First-principles data

[r2SCAN ΔSCF on r2SCAN+rVV10 geometries] OH-terminated amorphous InGaZnO4 (6.9 OH nm⁻²), Mo atom (in F4HMoO; bonded to 4 F and O, and to 2 O of the surface) of the adsorbed product of the step O-MoF5* + H2O → O-MoF4(OH)* + HF (earlier: MoF6 binds at O-H and loses F as HF), coverage 0.86 per nm² (remark: its lab check passed, but had no case like this; one small patch, and a learned potential made the glass; the surface is metastable, as it has a lower form; its calibration, in a metal, may not carry over; the product may have lower forms; less sure, as electrons probably drifted into a level that the hole pulls down; functionals disagree widely; less sure for a transition metal in a compound): EB(Mo 3d5/2) (adsorbate-free surface E_vac = 0, calibrated to one experimental line) = 238.91 eV
[r2SCAN ΔSCF on r2SCAN+rVV10 geometries] pristine Mo(110), surface Mo atom (bonded to H and 10 Mo, and to C and Ru of the adsorbate; 0.1 Å above the adsorbate-free surface's top heavy atom) beside intact adsorbed (benzene)(1,3-cyclohexadiene)ruthenium, coverage 0.89 per nm² (remark: its lab check passed, but had no case like this; partly dissociated, with a bond stretched by over 18%): EB(Mo 3d5/2) (EF = 0, calibrated to one experimental line) = 227.79 eV, Mo 3d5/2 chemical shift referenced to the substrate's own Mo 3d5/2 line = -0.11 eV, ΔBE_initial(Mo 3d5/2) vs. substrate peak = 0.03 eV, Mo 3d5/2 final-state shift vs. the substrate line = -0.14 eV